First-principles data

Zn-substituted perovskite SrZrO3 (1 Zn on Sr sites per 8 formula units), stress-free, space group Pm, pseudocubic axes a ≤ b ≤ c, single domain at 0 K and fixed strain by LDA (remark: the same calculation in r2SCAN+rVV10 missed its lab check) => minimum principal static relative permittivity 26.0, middle principal value of the diagonalised static permittivity tensor 29.2, maximum static dielectric eigenvalue ε_max 30.6
Bi/Sc co-doped SrTiO3 perovskite (1 Bi replacing Sr and 1 Sc replacing Ti per 8 f.u.), one quasi-random cell, stress-free, space group R3, pseudocubic axes a ≤ b ≤ c, single domain at 0 K and fixed strain by PBEsol (remark: the same calculation in r2SCAN+rVV10 missed its lab check; the cell is polar, so this may be a frozen ferroelectric's response; omits the quantum motion that keeps real SrTiO3 non-polar) => minimum principal static relative permittivity 44.5, middle principal value of the diagonalised static permittivity tensor 75.9, maximum static dielectric eigenvalue ε_max 75.9
coherent, periodic multilayer of rock-salt-type MgO and ZnO with layers parallel to (110), 2 and 1 cation planes in turn, stress-free, space group Immm, pseudocubic axes a ≤ b, single domain at 0 K and fixed strain by PBEsol (remark: not checked against measurements; r2SCAN+rVV10 misses the rise in permittivity seen in real (Be,Mg)O films) => minimum principal static relative permittivity 13.2, middle principal value of the diagonalised static permittivity tensor 13.7, maximum static dielectric eigenvalue ε_max 14.9
anatase TiO2 co-doped with 1 Nd and 1 Ta on Ti sites per 16 formula units, lowest arrangement found, stress-free, space group Pm, the ideal anatase cell's axes a ≤ b, single domain at 0 K and fixed strain by LDA (remark: the same calculation in r2SCAN+rVV10 missed its lab check; a very soft mode makes the permittivity uncertain along one axis; functionals disagree over twofold along one direction; functionals disagree on whether it's polar; the cell is polar, so this may be a frozen ferroelectric's response) => minimum principal static relative permittivity 23.5, middle principal value of the diagonalised static permittivity tensor 38.1, maximum static dielectric eigenvalue ε_max 325
anatase TiO2 with 4 V for Ti and 1 Ti vacancy in 16 formula units, lowest arrangement found, stress-free, space group C2, the ideal anatase cell's axes a ≤ b, single domain at 0 K and fixed strain by PBEsol (remark: the same calculation in r2SCAN+rVV10 missed its lab check; a very soft mode makes the permittivity uncertain along one axis; the cell is polar, so this may be a frozen ferroelectric's response) => minimum principal static relative permittivity 25.3, middle principal value of the diagonalised static permittivity tensor 111, maximum static dielectric eigenvalue ε_max 151
perovskite BaZrO3 supercell of 8 formula units with 1 Zr replaced by Ba and 1 O removed, lowest arrangement found, stress-free, space group P1, pseudocubic axes a ≤ b ≤ c, single domain at 0 K and fixed strain by LDA (remark: the same calculation in r2SCAN+rVV10 missed its lab check; the cell is polar, so this may be a frozen ferroelectric's response) => minimum principal static relative permittivity 30.9, middle principal value of the diagonalised static permittivity tensor 37.5, maximum static dielectric eigenvalue ε_max 44.1
periodic (001) heterostructure of alternating SrTiO3 and CaTiO3 perovskite layers, 1 and 3 cation planes in turn, stress-free, space group Pmc21, pseudocubic axes a ≤ b, single domain at 0 K and fixed strain by PBEsol (remark: the same calculation in r2SCAN+rVV10 missed its lab check; a very soft mode makes the permittivity uncertain normal to the layers; functionals disagree over twofold along one direction; omits the quantum motion that keeps real SrTiO3 non-polar) => minimum principal static relative permittivity 159, middle principal value of the diagonalised static permittivity tensor 267, maximum static dielectric eigenvalue ε_max 510
perovskite BaTiO3 with 1 Na for Ba and 1 Nb for Ti in 8 formula units, one quasi-random cell, stress-free, space group R3m, pseudocubic axes a ≤ b ≤ c, single domain at 0 K and fixed strain by r2SCAN+rVV10 with PBEsol's Born charges and ε∞ (remark: this method missed its lab check; the cell is polar, so this may be a frozen ferroelectric's response) => minimum principal static relative permittivity 50.8, middle principal value of the diagonalised static permittivity tensor 87.6, maximum static dielectric eigenvalue ε_max 87.6